Calculated properties

With DFT (PBEsol), we obtain for a (100)-oriented surface of Mn₂As (dimanganese arsenide) (P4/nmm, #129) (5.3 Å film) a mean NN distance of 2.408 Å, a film thickness (nucleus to nucleus) of 3.676 Å and a shortest interatomic distance d_min of 2.395 Å.